Calculations on cyclo[C(CCH2)CHCH(O)CHCHCH]_ad + O_ad → cyclo[C(CCH)CHCH(O)CHCHCH]_ad + OH_ad on the (111) surface of Mo with r²SCAN+rVV10//rev-vdW-DF2 (remark: the same calculation in rev-vdW-DF2 missed its lab check) yield an activation barrier from the separately adsorbed reactants of 0.93 eV. Calculations on the CH3C(C)C(CH2)(CH3)O + O → CH3C(C)C(CH)(CH3)O + OH reaction with all species adsorbed on Ru(0001) with r²SCAN+rVV10//rev-vdW-DF2 (remark: the same calculation in rev-vdW-DF2 missed its lab check) yield an activation barrier from the separately adsorbed reactants of 1.75 eV. With optB88-vdW//rev-vdW-DF2, we obtain for H transfer from adsorbed NH3 to adsorbed acac, giving Hacac* + NH2*, on Rh(211) (Hacac: acetylacetone (enol), acac: acetylacetonate) (remark: the same calculation in rev-vdW-DF2 missed its lab check; a lower minimum lies just before the saddle) an activation barrier from the separately adsorbed reactants of 1.01 eV. Calculations on the CCHCHCCCHO + O → CCHCHCCCO + OH reaction with all species adsorbed on Ir(211) with r²SCAN+rVV10//rev-vdW-DF2 (remark: the same calculation in rev-vdW-DF2 missed its lab check) yield an activation barrier from the separately adsorbed reactants of 1.75 eV. With optB88-vdW//rev-vdW-DF2, we obtain for the Al(CH3)2Cl2* + Rh(PF3)2* → Rh(CH3)(PF3)2* + Al(CH3)Cl2* step on the (110) surface of RhAl with mixed Al/Rh termination (remark: the same calculation in rev-vdW-DF2 missed its lab check) an activation barrier from the separately adsorbed reactants of 1.48 eV.